First-principles data

crystal & space group & case & functional & remark & result \\
\hline
TbBi$_2$O$_4$Br & P4/mmm, tetragonal & Sn-on-Bi substitution (SnBi), under the most favorable growth conditions for the defect & r²SCAN with HSE06 band edges & - & ΔE$_f$(q = +1) with the Fermi energy at the VBM 0.04 eV \\
tetragonal BaTiO$_3$ & P4mm, tetragonal & interstitial Ba (Ba$_{i}$), under the most favorable growth conditions for the defect & r²SCAN with HSE06 band edges & By its imaginary polar vibration the perfect crystal would distort at 0 K, and these numbers are for the undistorted form & ΔE$_f$(q = +2) with the Fermi energy at the VBM 2.15 eV; ΔE$_f$(q = +1) with the Fermi energy at the VBM 5.46 eV; ΔE$_f$(q = 0) with the Fermi energy at the VBM 8.77 eV \\
Ba$_3$P$_6$O$_6$N$_8$ & P$\bar{3}$, trigonal & La-on-Ba substitution (LaBa), 1a site at x = 0, y = 0, z = 0, in equilibrium with the competing phases the host would decompose into & r²SCAN with HSE06 band edges & further charges may be stable & ΔE$_f$(q = +1) with the Fermi energy at the VBM -1.54 eV \\
Y$_3$CuO$_6$ & P$\bar{1}$, triclinic & interstitial Y (Y$_{i}$), in equilibrium with the host's decomposition products & r²SCAN with HSE06 band edges & further charges may be stable & ΔE$_f$(q = +3) with the Fermi energy at the VBM -0.32 eV; ΔE$_f$(q = +2) with the Fermi energy at the VBM 0.36 eV; ΔE$_f$(q = +1) with the Fermi energy at the VBM 2.44 eV \\